Calculated properties

At the r2SCAN ΔSCF on r2SCAN+rVV10 geometries level, a Ta atom (bonded to 5 N, and to O of the surface) of intact adsorbed Ta(NMe2)5 on bare monoclinic HfO2(-111) (coverage 0.76 per nm²) (remark: its lab check passed, but had no case like this; partly dissociated, with a bond stretched by over 18%; its calibration, in a metal, may not carry over; less sure for a transition metal in a compound) shows a Ta 4f7/2 binding energy (referenced to the vacuum level of the adsorbate-free surface, calibrated to one measured line) of 30.39 eV.
At the r²SCAN level, R3m InGaZnO4 with 11.1% of the In atoms replaced by Ce (1.4×10²¹ cm⁻³) (Ga, Zn in separate layers, ordered array of neutral dopants, undoped-host r2SCAN cell, site point group Cs) (remark: not checked against measurements) shows a supercell magnetic moment per dopant atom of 0.75 μ_B.
According to r2SCAN on r2SCAN+rVV10 geometries, a Hf atom (bonded to 4 I, and to 2 O of the surface) of intact adsorbed HfI4 on amorphous SiO2 with 2.1 OSiMe3 and 2.1 OH per nm² (coverage 0.69 per nm²) (remark: one small patch, and a learned potential made the glass; the surface is metastable, as it has a lower form) has a ground-state Bader charge of Hf of 2.13 e, a final-state partial charge on Hf from Bader analysis, including the charge of the core hole of 1.92 e and an adsorbate's uptake of Bader electrons in response to core ionisation (overstates the charge transfer) of 0.17.
According to HSE06 ΔSCF, an added F atom (bonded to 1 Zr at 2.08 Å and 1 Hf at 2.09 Å with an angle of 113°; 0.3 Å into the orthorhombic Hf0.5Zr0.5O2 from the interface) at an O vacancy with added 2 F (charge +2; 0.3 Å into the orthorhombic Hf0.5Zr0.5O2 from the interface) in a stack of orthorhombic Hf0.5Zr0.5O2(100) on amorphous SiO2 (remark: atoms' shifts narrowly missed their lab check; one small model of the interface; the alloy is an ordered stand-in; the defect has rebonded away from its first site) has a core-level F 1s binding energy (from the valence band maximum of orthorhombic Hf0.5Zr0.5O2, calibrated to one measured line) of 682.96 eV.
At the LAK on r2SCAN geometries level, an O atom (bonded to 3 Ga; 3.17 Å from the defect) (the lower in coupling of 2 such) at an O vacancy (charge +2; the missing O was bonded to 3 Ga; nearest metals Ga at 1.9 Å, Ga at 2.8 Å, Ga at 2.9 Å, Ga at 3.1 Å and Ga at 3.6 Å) in amorphous gallium zinc oxide with an atomic Ga:Zn ratio of 5:1 (remark: such values missed their lab check; a learned potential made the glass; includes a lasting rearrangement of the glass) shows a nuclear quadrupole coupling constant C_Q of ¹⁷O of 4.24 MHz.
At the DD-PBE0 on HSE06 geometries level, the Ca-In pair (Ca(Ga)–In(Ga)) in β-gallia (charge 0, spin 1/2, on the Ga site with 6 O at a mean 2.00 Å and the Ga site with 6 O at a mean 2.00 Å, about C1 symmetry, nucleus: In with 6 O at 2.08 to 2.21 Å, part of the defect, 5.03 Å from the atom with the most spin) (remark: the isotropic part lacks core polarization) shows a Fermi contact hyperfine parameter a of ¹¹⁵In of -2.37 MHz and an anisotropic ¹¹⁵In hyperfine interaction constant b (A∥ = a + 2b) of 0.23 MHz.
According to LDA, Mg and Ge co-doped wurtzite AlN (25% and 25% of cation sites, respectively) (zero external stress, single Al24Mg12Ge12N48 SQS cell, concerted ferroelectric switching via layered hexagonal geometry) (remark: the same calculation in r2SCAN+rVV10 missed its lab check; real films switch at far lower fields) has an Ec (intrinsic, max. path slope, forward) of 30.4 MV/cm and an intrinsic Ec from the steepest slope of the path (backward) of 27.8 MV/cm.
According to GGA-PBEsol, a single tungsten adatom on Mo(110) whose surface layer is a quarter Ir (remark: the same calculation in r2SCAN+rVV10 missed its lab check on metal adatoms; the added element's arrangement is assumed) has an Eb of the adatom relative to the free atom (negative = bound) of -7.721 eV.
According to r2SCAN ΔSCF on r2SCAN+rVV10 geometries, a surface Al atom (bonded to 3 F, and to Cl of the adsorbate; 0.4 Å above the adsorbate-free surface's top heavy atom) beside reacted HfCl4 (split into Cl3Hf (on F) and Cl (on Al)) on fluorinated α-Al2O3(1-102) with 8.2 terminal and 8.2 bridging F per nm² (coverage 0.82 × 10¹⁴ cm⁻²) (remark: its lab check passed, but had no case like this; the surface is metastable, as it has a lower form; other products may be lower) has an Al 2p3/2 CLS relative to the substrate component of 0.50 eV, an initial-state contribution to the substrate-referenced aluminum 2p3/2 binding-energy shift of -0.31 eV and a final-state contribution to the Al 2p3/2 core-level shift relative to the substrate peak of 0.81 eV.
According to RPBE on rescaled r2SCAN geometries, Br bound to the Al vacancy in AlTiN2 [I4_1/amd, No. 141] (nearest neighbours of Br: 6 N, 3 Ti, 1 Al, one Ti displaced from its lattice site to an Al site) (remark: not checked against measurements; the small cell strains the interstitial, raising its energy; the lone vacancy reconstructs, with one Ti atom moved from its own site to a site of Al) has an Eb of interstitial Br to the vacancy (no ZPE, Eb > 0 for attraction) of 1.92 eV and a vacancy trap binding energy for the bromine interstitial (attraction positive, r2SCAN ZPVE included) of 1.92 eV.
At the r2SCAN+rVV10 + transition-state theory with a kT/h prefactor level, a near-interface Si dangling bond with two O and one Si back-bonds at SiO2 on Si(110) (1.4 Å into the amorphous SiO2 from interface 1, total charge 0, reaction: Si-F + H2O → Si-OH + HF) (remark: one path at one site in one model; a route with other bond changes is lower; not checked against measurements) shows a log10 of the forward rate constant (s⁻¹) from the ZPE-corrected barrier at 125 °C of -8.2 and a log10 of the forward rate constant (s⁻¹) from the ZPE-corrected barrier at 400 °C of 0.6.
According to r²SCAN, P-4m2 GaAlAs2 with 6.8×10²⁰ S atoms/cm³ occupying 3.12% of the As positions (long-range-ordered alloy, regularly spaced neutral dopants, constrained to the pristine r2SCAN cell, no SO coupling) (remark: not checked against measurements) has a height of the Fermi level above the conduction band bottom for rigid-band doping of the pure crystal to the same free-electron density of 0.440 eV and a g(EF) of the undoped host in the rigid-band model at equal electron concentration of 5e+21 per eV per cm³.
According to r²SCAN, Cu at the Σ19 symmetric tilt GB in fcc Al with boundary plane (331) and tilt axis [1-10] (interstitial impurity, 2.88 impurity atoms per nm²) has a shortest copper-aluminum distance of 2.37 Å and a normal expansion relative to the clean grain boundary of 0.26 Å.
At the r²SCAN level, a suspended 1.17 nm diameter [2-1-10]-oriented nanowire of vanadium disilicide [P6_222, No. 180] (wire stoichiometry V13Si26, 39 atoms in the 1D unit cell) (remark: partly reconstructed from the ideal cut; magnetic here, unlike the bulk, perhaps spuriously) shows a density of states at the Fermi level of 0.365 states/(eV atom).
At the harmonic transition-state theory on rev-vdW-DF2 level, the reaction Ni(dmap)2* → Ni(CH3N(CH3)CHCH(CH3)O)(dmap)* + H* on Ni/Si-terminated NiSi(111) precovered with 2.6 N(CH3)2 per nm² (1.54 nm² cell, dmap: 1-dimethylamino-2-propoxide) (remark: this method missed its lab check on clean surfaces' barriers; the layer rearranges into a higher form than its reference, and a lower one may exist; any barrier to entering the layer is left out; may be too fast, as any rise to the separated fragments isn't counted) shows a common logarithm of the reaction probability per surface collision from the gas phase at 300 °C, layer blocking not included of -0.3.
At the r²SCAN level, a Ga atom (bonded to 4 O; 3.55 Å from the defect) at an O vacancy (charge +2; the missing O was bonded to 2 Ga and 1 Zn; nearest metals Ga at 1.9 Å, Ga at 2.2 Å, Zn at 2.5 Å, Ga at 3.4 Å and Ga at 3.5 Å) in amorphous gallium zinc oxide with an atomic Ga:Zn ratio of 2:1 (remark: not checked against measurements; a learned potential made the glass; without the cell's charged background, about 0.2 eV higher per unit of positive charge; with the core hole its sign may differ) shows a Ga 1s BE shift (initial state only) vs. mean Ga BE of the defect-free film of -0.08 eV and an initial-state ΔBE(Ga 1s) vs. the same atom without the defect of -0.03 eV.
According to DD-RSH-CAM, a W substitutional on Al in rhombohedral lanthanum aluminum oxide (remark: a charge may not be stable) has a q_min (lowest stable charge state) of -2 e.
According to HSE06 on r2SCAN geometries, BAs (F-43m) with Ge on 1.56% of the B sites (5.7×10²⁰ cm⁻³) (periodic array of neutral dopants, at the undoped r2SCAN lattice, no spin-orbit coupling) (remark: this method missed its lab check) has a calculated change in Eg with doping (host-like valence edge to host-like conduction edge) of -0.063 eV.
At the r2SCAN ΔSCF on r2SCAN+rVV10 geometries level, a Cl atom (bonded to 3 Ru of the surface) of the adsorbed product of the step SiCl4 → SiCl3* + Cl* on clean Ru(0001) (coverage 0.99 × 10¹⁴ cm⁻²) (remark: its lab check passed, but had no case like this; the product may have lower forms) shows a Cl 2p3/2 core-level binding energy relative to EF (calibrated against one experimental peak) of 198.85 eV.
At the r2SCAN + transition-state theory level, interstitial H in amorphous In-Ga-Zn oxide (In:Ga:Zn = 4:1:1) (174-atom sample no. 6) (remark: a learned potential made the glass; not checked against measurements) shows a H/D diffusivity ratio, DH/DD, at 100 °C of 1.5, a H/D diffusivity ratio, DH/DD, at 200 °C of 1.4 and a H/D diffusivity ratio, DH/DD, at 300 °C of 1.4.
At the transition-state theory on HSE06-D3(BJ)//r2SCAN+rVV10 level, the etch step *OH + *OH → *O + H2O(g) (H2O forming from OH and a neighbouring OH; once the site has reacted with 2 HF) on clean monoclinic ZrO2(001) surface (computational cell spanning 1.07 nm² in the surface plane) (remark: not checked against measurements; the initial surface may have a lower form; the products lie above the transition state; the surface is metastable, as it has a lower form) shows a log10 of the barrier-crossing rate constant in s⁻¹ at 25 °C of -4.9, a log10 of the barrier-crossing rate constant in s⁻¹ at 250 °C of 2.9 and a log10 of the barrier-crossing rate constant in s⁻¹ at 600 °C of 7.0.
At the r²SCAN level, a Ga atom (bonded to 4 O; 2.34 Å from the defect) at an O vacancy (charge +2; the missing O was bonded to 3 Ga; nearest metals Ga at 2.0 Å, Ga at 2.2 Å, Ga at 2.3 Å, Ga at 3.2 Å and In at 3.5 Å) in amorphous In-Ga oxide (In:Ga = 1:1) (remark: such values missed their lab check; a learned potential made the glass) shows a ⁷¹Ga quadrupole coupling constant (C_Q) of 28.4 MHz and an electric field gradient asymmetry parameter of 0.45.
According to G0W0@ωB97X-D3(BJ)//ωB97X-D3(BJ), gaseous Si(NH2)(OMe)2 (name: amidodimethoxosilicon) (remark: not checked against measurements) has an ionization energy of occupied level 7, counted from the highest, degenerate levels grouped of 12.2 eV, an ionization energy of occupied level 8, counted from the highest, degenerate levels grouped of 12.3 eV, an ionization energy of occupied level 9, counted from the highest, degenerate levels grouped of 14.6 eV, an ionization energy of occupied level 10, counted from the highest, degenerate levels grouped of 15.3 eV, an ionization energy of occupied level 11, counted from the highest, degenerate levels grouped of 15.6 eV and an ionization energy of occupied level 12, counted from the highest, degenerate levels grouped of 15.9 eV.
According to r2SCAN on r2SCAN+rVV10 geometries, a surface N atom (bonded to 3 Si; 0.4 Å below the adsorbate-free surface's top heavy atom; N-Si 1.68 to 1.78 Å) beside reacted SF6 (split into F2S (on N) and 4 × F (on Si)) on clean β-Si3N4(0001) slab (coverage 0.67 × 10¹⁴ cm⁻²) (remark: the surface is metastable, as it has a lower form; other products may be lower) has a ground-state Bader charge of N of -2.23 e and a final-state partial charge on N from Bader analysis, including the charge of the core hole of -1.69 e.